{"compound": "NH2NH adsorbed on Ru(0001) precovered with 11.8 O per nm²", "system": "1.02 nm² cell", "method": "rev-vdW-DF2", "adsorbate net charge from Bader charge analysis [e]": -0.11, "Δφ on adsorption [eV]": -1.20, "wavenumber of the stiffest harmonic adsorbate mode [cm-1]": 3357}
{"compound": "SiH4 on β-Si3N4(0001) terminated by 6.0 Si-H plus 6.0 NH per nm²", "system": "coverage 0.67 per nm², intact", "method": "r2SCAN+rVV10", "Q_Bader(adsorbate), net [e]": 0.01, "adsorption-induced vacuum level shift [eV]": -0.06}
{"compound": "tailed-C7 adsorbed on Rh(211)", "system": "tailed-C7: a ring of six bare carbon atoms with a seventh on it", "method": "rev-vdW-DF2", "adsorbate net charge from Bader charge analysis [e]": -1.30, "ΔWF on adsorption, 1.07 nm² per adsorbate [eV]": 0.22, "wavenumber of the stiffest harmonic adsorbate mode [cm-1]": 1224}
{"compound": "Mo(CO)6 on O-capped TiN(111), one full O layer on the next layer's N sites", "system": "coverage 1.08 per nm², intact", "method": "r2SCAN+rVV10", "remark": "an idealized termination", "Q_Bader(adsorbate), net [e]": -0.01, "ΔΦ [eV]": -0.04}
{"compound": "cyclo[CCHCHCHCHCH] adsorbed on Ir(111)", "method": "rev-vdW-DF2", "adsorbate net charge from Bader charge analysis [e]": -0.21, "ΔWF on adsorption, 1.03 nm² per adsorbate [eV]": -1.15, "wavenumber of the stiffest harmonic adsorbate mode [cm-1]": 3057}
{"compound": "bis(1-dimethylamino-2-methyl-2-propoxo)tin adsorbed on bare Cu(111)", "system": "coverage 0.67 per nm², intact", "method": "r2SCAN+rVV10", "remark": "partly dissociated, with a bond stretched by over 18%", "Q_Bader(adsorbate), net [e]": 0.15, "ΔΦ [eV]": -1.79}
{"compound": "SiMe3(NHSiMe3) adsorbed on fluorinated monoclinic HfO2(001), with 7.6 bridging F per nm²", "system": "coverage 0.95 per nm², intact", "method": "r2SCAN+rVV10", "remark": "one of several forms of this termination; the surface is metastable, as it has a lower form", "Q_Bader(adsorbate), net [e]": 0.10, "adsorption-induced vacuum level shift [eV]": -0.76}
{"compound": "Hf(NEtMe)4 adsorbed on 4H-SiC(0001), with one H on each top Si atom", "system": "coverage 0.64 per nm², intact", "method": "r2SCAN+rVV10", "Q_Bader(adsorbate), net [e]": -0.01, "adsorption-induced vacuum level shift [eV]": -0.10}
{"compound": "CH3NHCH2 adsorbed on Si-terminated CoSi2(111)", "method": "rev-vdW-DF2", "adsorbate net charge from Bader charge analysis [e]": -0.37, "ΔWF on adsorption, 1.12 nm² per adsorbate [eV]": -1.00, "wavenumber of the stiffest harmonic adsorbate mode [cm-1]": 3277}
{"compound": "SiBrN(CH3)2/MoSi2(10-11) (hexagonal phase, Si termination)", "method": "rev-vdW-DF2", "adsorbate net charge from Bader charge analysis [e]": -0.44, "ΔWF on adsorption, 1.07 nm² per adsorbate [eV]": -0.62, "wavenumber of the stiffest harmonic adsorbate mode [cm-1]": 3030}
{"compound": "SiMe3(NHSiMe3) adsorbed on Si(111), with one H on each top Si atom", "system": "coverage 0.87 per nm², intact", "method": "r2SCAN+rVV10", "Q_Bader(adsorbate), net [e]": -0.01, "adsorption-induced vacuum level shift [eV]": 0.00}
{"compound": "SiMe3(NMe2) adsorbed on bare α-MoO3(010)", "system": "coverage 0.77 per nm², intact", "method": "r2SCAN+rVV10", "remark": "the gap nearly closes, so it's sensitive to the cell and method; at best metastable, as a reacted form is lower in r2SCAN+rVV10", "Q_Bader(adsorbate), net [e]": 0.51, "adsorption-induced vacuum level shift [eV]": -1.47, "absolute net spin population of the adsorbate from Hirshfeld analysis [Bohr magnetons]": 0.48}